Compound & Case & Theory & Remark & C_Q(⁶⁷Zn) [MHz] & Asymmetry η$_{Q}$ of the quadrupole coupling tensor \\
\hline
InGaZnO$_{4}$ in the amorphous phase & Zn atom (bonded to 4 O; 3.78 Å from the defect) at an O vacancy (charge +2; the missing O was bonded to 1 Ga and 3 Zn; nearest metals Zn at 2.1 Å, Zn at 2.6 Å, Zn at 2.7 Å, Ga at 2.9 Å and In at 3.5 Å) & r²SCAN & such values missed their lab check; a learned potential made the glass & 30.7 & 0.40 \\